Simulation summary

Mn2Fe6O11 (P1) was studied in r2SCAN+U, where its ρ<sub>calc</sub> equals 5.02 g cm⁻³ and its ΔE vs. competing phases equals 110 meV/atom.

monoclinic OsRuTe<sub>4</sub> (P2/m, No. 10) was studied in HSE06, where its theoretical min. direct gap equals 1.55 eV.

monoclinic AuF<sub>8</sub>Ir (C2/m, No. 12) was studied in PBE, where its ρ<sub>calc</sub> equals 5.05 g cm⁻³, its ΔE vs. competing phases equals 67 meV/atom and its E<sub>coh</sub> per atom equals 3.22 eV per atom.

Within HSE06, AlZn4P (F-43m, cubic) is found to have a ΔH<sub>f</sub> of 0.32 eV per atom.